DFT results

Within r²SCAN with half a core hole, an O atom (neighbours Ga at 1.90 Å (which has 4 O), Ga at 1.93 Å (5 O), In at 2.06 Å (4 O); 2.32 Å from the defect) at an O vacancy (charge +2; the missing O was bonded to 1 In, 1 Ga and 1 Zn; nearest metals Ga at 2.1 Å, In at 2.4 Å, Zn at 2.4 Å, Zn at 2.8 Å and In at 3.2 Å) in amorphous InGaZnO4 with a low mass density of 5.24 g cm⁻³ (1 eV smearing, energy calibration from the experimental ZnO peak position) (remark: such values missed their lab check; a learned potential made the glass) is found to have a X-ray absorption onset E_onset at the O K edge (0.25 Mb criterion) of 531.80 eV, a centre of gravity of the oxygen K-edge X-ray absorption spectrum over 528–548 eV of 538.79 eV, an O K-edge NEXAFS peak position (1st of 2) of 537.7 eV and an O K-edge NEXAFS peak energy (2nd peak out of 2) of 539.4 eV.
An O atom (neighbours Ga at 1.83 Å (which has 4 O), Zn at 2.00 Å (5 O), In at 2.38 Å (6 O), In at 2.38 Å (5 O); 2.33 Å from the defect) at an O vacancy (charge +2; the missing O was bonded to 1 In, 1 Ga and 2 Zn; nearest metals Ga at 2.3 Å, Zn at 2.3 Å, Zn at 2.5 Å, In at 2.6 Å and Zn at 3.1 Å) in amorphous phase of In-Ga-Zn-O with 3:2:1 cation stoichiometry (1 eV smearing, energy calibration from the experimental ZnO peak position) was studied in r²SCAN with half a core hole (remark: such values missed their lab check; a learned potential made the glass), where its X-ray absorption onset E_onset at the O K edge (0.25 Mb criterion) equals 532.11 eV, its centre of gravity of the oxygen K-edge X-ray absorption spectrum over 528–548 eV equals 538.49 eV, its O K-edge NEXAFS peak position (1st of 4) equals 534.2 eV, its O K-edge NEXAFS peak energy (2nd peak out of 4) equals 536.3 eV, its energy of the 3rd of 4 absorption maxima at the oxygen K edge equals 539.5 eV and its O K-edge XAS peak position (4th of 4 peaks) equals 542.9 eV.
Within r²SCAN with half a core hole, an O atom (neighbours In at 2.06 Å (which has 4 O), In at 2.13 Å (6 O), In at 2.13 Å (6 O), In at 2.46 Å (6 O)) in amorphous In-Zn-O with In:Zn = 5:1 (melt-quench model no. 5, without defects, 1 eV smearing, energy calibration from the experimental ZnO peak position) (remark: such values missed their lab check; a learned potential made the glass) is found to have a X-ray absorption onset E_onset at the O K edge (0.25 Mb criterion) of 531.00 eV, a centre of gravity of the oxygen K-edge X-ray absorption spectrum over 528–548 eV of 538.57 eV, an O K-edge NEXAFS peak position (1st of 2) of 534.1 eV and an O K-edge NEXAFS peak energy (2nd peak out of 2) of 539.4 eV.
An O atom (neighbours Ga at 1.82 Å (which has 5 O), Ga at 1.86 Å (5 O), In at 2.07 Å (5 O); 3.01 Å from the defect) at an O vacancy (charge 0; the missing O was bonded to 1 In and 2 Ga; nearest metals Ga at 1.6 Å, Ga at 1.6 Å, In at 2.3 Å, Ga at 3.5 Å and Ga at 3.8 Å) in amorphous phase of In-Ga-Zn-O with 2:3:1 cation stoichiometry (1 eV smearing, energy calibration from the experimental ZnO peak position) was studied in r²SCAN with a full core hole (remark: such values missed their lab check; a learned potential made the glass), where its X-ray absorption onset E_onset at the O K edge (0.25 Mb criterion) equals 531.57 eV, its centre of gravity of the oxygen K-edge X-ray absorption spectrum over 528–548 eV equals 539.25 eV, its O K-edge NEXAFS peak position (1st of 3) equals 534.2 eV, its O K-edge NEXAFS peak energy (2nd peak out of 3) equals 539.5 eV and its energy of the 3rd of 3 absorption maxima at the oxygen K edge equals 541.8 eV.
An O atom (neighbours Ga at 1.85 Å (which has 4 O), Ga at 1.90 Å (4 O), Zn at 1.92 Å (4 O); 2.28 Å from the defect) at an O vacancy (charge 0; the missing O was bonded to 1 In, 1 Ga and 2 Zn; nearest metals In at 1.5 Å, Zn at 1.8 Å, Ga at 2.0 Å, Zn at 2.5 Å and Ga at 3.6 Å) in amorphous phase of In-Ga-Zn-O with 1:3:2 cation stoichiometry (1 eV smearing, energy calibration from the experimental ZnO peak position) was studied in r²SCAN with half a core hole (remark: such values missed their lab check; a learned potential made the glass), where its X-ray absorption onset E_onset at the O K edge (0.25 Mb criterion) equals 532.16 eV, its centre of gravity of the oxygen K-edge X-ray absorption spectrum over 528–548 eV equals 538.95 eV, its O K-edge NEXAFS peak position (1st of 2) equals 536.7 eV and its O K-edge NEXAFS peak energy (2nd peak out of 2) equals 541.5 eV.
Within r²SCAN with half a core hole, an O atom (neighbours Ga at 1.79 Å (which has 4 O), Ga at 1.82 Å (4 O); 3.7 Å from the defect) at an O vacancy (charge +2; the missing O was bonded to 4 Ga; nearest metals Ga at 2.2 Å, Ga at 2.2 Å, Ga at 2.5 Å, Ga at 2.7 Å and Ga at 3.5 Å) in amorphous In-Ga-O with In:Ga = 1:5 (1 eV smearing, energy calibration from the experimental ZnO peak position) (remark: such values missed their lab check; a learned potential made the glass) is found to have a X-ray absorption onset E_onset at the O K edge (0.25 Mb criterion) of 531.79 eV, a centre of gravity of the oxygen K-edge X-ray absorption spectrum over 528–548 eV of 538.78 eV, an O K-edge NEXAFS peak position (1st of 3) of 535.3 eV, an O K-edge NEXAFS peak energy (2nd peak out of 3) of 538.9 eV and an energy of the 3rd of 3 absorption maxima at the oxygen K edge of 546.3 eV.